WLa2Te6O18 (space group No. 158) by r2SCAN+rVV10 shifted to the HSE06 gap => static index of refraction (electronic only) 2.15, high-frequency relative permittivity 4.64, index of refraction n for 589 nm light 2.23, Δn(λ → ∞) 0.072, birefringence (λ = 589 nm) 0.087, Abbe number 22
Rb2LiAlAs2 (space group Ibam) by r2SCAN+rVV10 shifted to the HSE06 gap => static index of refraction (electronic only) 2.53, high-frequency relative permittivity 6.38, index of refraction n for 589 nm light 2.83, Δn(λ → ∞) 0.111, birefringence (λ = 589 nm) 0.166, direct-transition absorption onset at α = 1 × 10⁴ cm⁻¹ 2.36 eV
BiMg2ScO6 (space group R3) by r2SCAN shifted to the HSE06 gap => static index of refraction (electronic only) 2.03, high-frequency relative permittivity 4.13, index of refraction n for 589 nm light 2.10, Δn(λ → ∞) 0.049, birefringence (λ = 589 nm) 0.052, Abbe number 18
CaYON (space group P4/mmm) by r2SCAN shifted to the HSE06 gap => static index of refraction (electronic only) 2.35, high-frequency relative permittivity 5.54, index of refraction n for 589 nm light 2.62, Δn(λ → ∞) 0.240, birefringence (λ = 589 nm) 0.438, direct-transition absorption onset at α = 1 × 10⁴ cm⁻¹ 1.76 eV
MgRbAsS3 (space group No. 11) by r2SCAN+rVV10 shifted to the HSE06 gap => static index of refraction (electronic only) 2.49, high-frequency relative permittivity 6.19, index of refraction n for 589 nm light 2.80, Δn(λ → ∞) 0.541, birefringence (λ = 589 nm) 0.877, direct-transition absorption onset at α = 1 × 10⁴ cm⁻¹ 2.43 eV
K2Nb3O5Cl7 (space group C2/c) by r2SCAN shifted to the HSE06 gap => static index of refraction (electronic only) 1.94, high-frequency relative permittivity 3.78, index of refraction n for 589 nm light 2.02, Δn(λ → ∞) 0.066, birefringence (λ = 589 nm) 0.090, Abbe number 16
perovskite VGdO3 by r2SCAN+U shifted to the HSE06 gap => static index of refraction (electronic only) 2.22, high-frequency relative permittivity 4.92, index of refraction n for 589 nm light 2.35, Δn(λ → ∞) 0.063, birefringence (λ = 589 nm) 0.128, direct-transition absorption onset at α = 1 × 10⁴ cm⁻¹ 2.36 eV
Fe2(C2O4)(HPO4)2·4H2O (space group No. 14) by r2SCAN+U+rVV10 shifted to the HSE06 gap => static index of refraction (electronic only) 1.67, high-frequency relative permittivity 2.79, index of refraction n for 589 nm light 1.70, Δn(λ → ∞) 0.024, birefringence (λ = 589 nm) 0.024, Abbe number 28
In2YIO8 (space group No. 65) by r2SCAN shifted to the HSE06 gap => static index of refraction (electronic only) 1.98, high-frequency relative permittivity 3.93, index of refraction n for 589 nm light 2.05, Δn(λ → ∞) 0.067, birefringence (λ = 589 nm) 0.046, direct-transition absorption onset at α = 1 × 10⁴ cm⁻¹ 2.85 eV
Ba2Cu7As6O24 (space group No. 2) by r2SCAN shifted to the HSE06 gap => static index of refraction (electronic only) 1.85, high-frequency relative permittivity 3.43, index of refraction n for 589 nm light 1.89, Δn(λ → ∞) 0.090, birefringence (λ = 589 nm) 0.107, Abbe number 26
NO4SCl (space group No. 14) by r2SCAN+rVV10 shifted to the HSE06 gap => static index of refraction (electronic only) 1.86, high-frequency relative permittivity 3.44, index of refraction n for 589 nm light 1.96, Δn(λ → ∞) 0.126, birefringence (λ = 589 nm) 0.179, Abbe number 9.6
MgZrNi2Sb2 (magnesium zirconium nickel antimonide) (space group No. 122) by r2SCAN shifted to the HSE06 gap => static index of refraction (electronic only) 4.30, high-frequency relative permittivity 18.5, index of refraction n for 589 nm light 4.35, Δn(λ → ∞) 0.062, birefringence (λ = 589 nm) 0.574, direct-transition absorption onset at α = 1 × 10⁴ cm⁻¹ 1.10 eV